According to r2SCAN ΔSCF on HSE06 geometries, an Al atom (bonded to 4 O at 1.75 to 1.86 Å; 1.1 Å into the amorphous Al2O3 from the interface) in a stack of Al₂O₃ on In₀.₅Ga₀.₅As(001) (cation-term.) (remark: atoms' shifts narrowly missed their lab check; one small model of the interface; the alloy is an ordered stand-in; the frozen core made Al's shifts 12% off in test molecules) has an EB − ⟨EB⟩ for Al 2p (average taken inside the amorphous Al₂O₃) of -0.12 eV.